First-principles data

formula  symmetry  method  average distance from the Zr site to its 7 nearest neighbors [angstrom]
ordered Hf0.25Zr0.75Si  Pm  PBEsol  2.762
monoclinic ZrO2  -  PBEsol  2.153
ordered Hf0.5Zr0.5WSi2  Pm  r2SCAN  2.737